DFT results

Task: estimate the HSE result for bixbyite In2O3 in Ia-3.
Answer: calculated least direct gap 2.60 eV
When it is measured, the band gap is 2.6 eV.

Q: What does r²SCAN+rVV10 give for BiCuTe2 in P3m1?
A: The density is 7.53 g/cm³, the energy above competing phases is 43 meV/atom and the cohesive energy is 3.07 eV/atom.